tetragonal LaNiGa3 in I4mm, #107, -0.75% [001] uniaxial strain
functional: PBEsol
V/N: 18.2 Å³ per atom